{"formula": "half-Heusler NbIrGe", "case": "neutral Ge-site vacancy (V_Ge), 48 atoms/cell", "xc": "GAM", "remark": "doubtful: the moment doesn't fit the electron count, so bands are partly filled on this k-mesh", "net spin magnetic moment per cell [μ_B]": 1.835, "largest atomic spin magnetic moment [μ_B]": 0.136}
{"formula": "trigonal Cd4Hg2Se5Te", "sg": "P3m1", "case": "Ga replacing Hg (Ga_Hg) (site 2 of 2), site fraction 1/6", "xc": "r2SCAN+D3(BJ)", "remark": "doubtful: the moment doesn't fit the electron count, so bands are partly filled on this k-mesh", "net spin magnetic moment per cell [μ_B]": 0.556, "largest atomic spin magnetic moment [μ_B]": 0.047}
{"formula": "rhombohedral RbK2LaI6", "sg": "R3", "case": "neutral I-site vacancy (V_I) (site 2 of 2), 30 atoms/cell", "xc": "r2SCAN+D4", "net spin magnetic moment per cell [μ_B]": 0.999, "largest atomic spin magnetic moment [μ_B]": 0.295}
{"formula": "rutile SnO2", "sg": "P4_2/mnm", "case": "Cu replacing Sn (Cu_Sn), site fraction 1/8", "xc": "r2SCAN+rVV10", "remark": "doubtful: the moment doesn't fit the electron count, so bands are partly filled on this k-mesh", "net spin magnetic moment per cell [μ_B]": 0.509, "largest atomic spin magnetic moment [μ_B]": 0.242}
{"formula": "tetragonal In2CuMnS4", "sg": "I-42m", "case": "neutral In-site vacancy (V_In), 32 atoms/cell", "xc": "HISS", "net spin magnetic moment per cell [μ_B]": 19.72, "largest atomic spin magnetic moment [μ_B]": 4.467}
{"formula": "tetragonal SnGeO2", "sg": "P4/nmm", "case": "Al replacing Sn (Al_Sn), site fraction 1/8", "xc": "rVV10", "remark": "doubtful: the moment doesn't fit the electron count, so bands are partly filled on this k-mesh", "net spin magnetic moment per cell [μ_B]": 0.852, "largest atomic spin magnetic moment [μ_B]": 0.059}
{"formula": "ilmenite NiTiO3", "sg": "R-3", "case": "Mn replacing Ti (Mn_Ti), 12.5% Mn doping", "xc": "PBEsol", "remark": "not the ground state", "net spin magnetic moment per cell [μ_B]": 19, "largest atomic spin magnetic moment [μ_B]": 2.581}
{"formula": "rhombohedral RbCrC2O6", "sg": "R-3", "case": "B replacing C (B_C), site fraction 1/8", "xc": "r²SCAN", "net spin magnetic moment per cell [μ_B]": 11, "largest atomic spin magnetic moment [μ_B]": 2.593}
{"formula": "alpha-TeO2", "sg": "P4_12_12", "case": "Co replacing Te (Co_Te), site fraction 1/8", "xc": "optPBE-vdW", "net spin magnetic moment per cell [μ_B]": 3, "largest atomic spin magnetic moment [μ_B]": 1.959}
{"formula": "tetragonal CrTi2ZrN4", "sg": "P4/mmm", "case": "Nb replacing Zr (Nb_Zr), site fraction 1/4", "xc": "r²SCAN", "remark": "doubtful", "net spin magnetic moment per cell [μ_B]": 11.07}
{"formula": "Cs2PbZn2S4", "sg": "C2/m", "case": "Sb substituting for S (3-fold site), 1 in 12", "xc": "PBEsol", "net spin magnetic moment per cell [μ_B]": 0.995, "largest atomic spin magnetic moment [μ_B]": 0.125}
{"formula": "tetragonal Sc2VIr5B2", "sg": "P4/mbm", "case": "Ru replacing Ir (Ru_Ir) (4-fold site), site fraction 1/20", "xc": "PBEsol", "remark": "doubtful", "net spin magnetic moment per cell [μ_B]": 2.092}
{"formula": "monoclinic Al2O3", "sg": "Cm", "case": "neutral Al-site vacancy (V_Al), 30 atoms/cell", "xc": "PBEsol", "net spin magnetic moment per cell [μ_B]": 3, "largest atomic spin magnetic moment [μ_B]": 0.848}
{"formula": "hexagonal Ta2WVS8", "sg": "P-6m2", "case": "Bi replacing Ta (Bi_Ta), site fraction 1/6", "xc": "r2SCAN+D3(BJ)", "remark": "doubtful", "net spin magnetic moment per cell [μ_B]": 4.824}
{"formula": "trigonal Li6NCl3", "sg": "P-3m1", "case": "neutral Cl on the N site (Cl_N), 40 atoms/cell", "xc": "PBEsol", "remark": "doubtful: the moment doesn't fit the electron count, so bands are partly filled on this k-mesh", "net spin magnetic moment per cell [μ_B]": 1.222, "largest atomic spin magnetic moment [μ_B]": 0.015}
{"formula": "scheelite-type ZrSiO4", "case": "Br replacing O (Br_O), site fraction 1/16", "xc": "PBEsol+SOC", "net spin magnetic moment per cell [μ_B]": 0.999, "largest atomic spin magnetic moment [μ_B]": 0.503, "magnitude of the largest atomic orbital magnetic moment [μ_B]": 0.037}
{"formula": "GdS2", "sg": "P21/c", "case": "Bi substituting for S (next to 5 Gd), 1 in 16", "xc": "MVS", "net spin magnetic moment per cell [μ_B]": 55, "largest atomic spin magnetic moment [μ_B]": 6.761}
{"formula": "monoclinic MgBrAt", "sg": "C2/m", "case": "Al replacing Mg (Al_Mg), site fraction 1/12", "xc": "r2SCAN+D4", "net spin magnetic moment per cell [μ_B]": 1, "largest atomic spin magnetic moment [μ_B]": 0.271}
{"formula": "monoclinic OsHCl6", "sg": "C2/m", "case": "Mn replacing Os (Mn_Os), site fraction 1/4", "xc": "PBEsol+SOC", "remark": "doubtful: the moment doesn't fit the electron count, so bands are partly filled on this k-mesh", "net spin magnetic moment per cell [μ_B]": 1.174, "largest atomic spin magnetic moment [μ_B]": 2.635, "magnitude of the largest atomic orbital magnetic moment [μ_B]": 0.125}
{"formula": "cubic PtN2", "sg": "Pa-3", "case": "Na replacing Pt (Na_Pt), site fraction 1/8", "xc": "r²SCAN", "remark": "doubtful: the moment doesn't fit the electron count, so bands are partly filled on this k-mesh", "net spin magnetic moment per cell [μ_B]": 0.655, "largest atomic spin magnetic moment [μ_B]": 0.048}
{"formula": "1T-VSe2", "case": "P replacing Se (P_Se), site fraction 1/18", "xc": "HSEsol", "net spin magnetic moment per cell [μ_B]": 9.002, "largest atomic spin magnetic moment [μ_B]": 1.422}
{"formula": "Rb2Ag2HfS4", "sg": "C222", "case": "Sr substituting for Rb, 1 in 8", "xc": "PBEsol", "remark": "doubtful", "net spin magnetic moment per cell [μ_B]": 0.210, "largest atomic spin magnetic moment [μ_B]": 0.017}
{"formula": "GaSe", "sg": "P-6m2", "case": "Rh substituting for Ga (site 1 of 2), 1 in 16", "xc": "HSE06+D3(BJ)", "remark": "doubtful", "net spin magnetic moment per cell [μ_B]": 0.500, "largest atomic spin magnetic moment [μ_B]": 0.293}
{"formula": "L12 Pd3Sn", "case": "Ru replacing Sn (Ru_Sn), site fraction 1/8", "xc": "optB88-vdW", "remark": "doubtful: the moment doesn't fit the electron count, so bands are partly filled on this k-mesh", "net spin magnetic moment per cell [μ_B]": 3.494, "largest atomic spin magnetic moment [μ_B]": 2.034}